Simulation summary

r2SCAN gives hexagonal BaVSe₃ in P6₃/mmc, hexagonal a theoretical density of 5.55 g cm⁻³, an E_hull (compound itself excluded from the hull) of 21 meV atom⁻¹, a cohesive energy (E_coh) of 4.31 eV/atom and a DOS at the Fermi level of 0.49 per eV per atom.
r2SCAN gives Nb6GaTe in Pm-3 a theoretical density of 8.81 g cm⁻³, an E_hull (compound itself excluded from the hull) of 9 meV atom⁻¹, a cohesive energy (E_coh) of 5.72 eV/atom and a DOS at the Fermi level of 1.11 per eV per atom.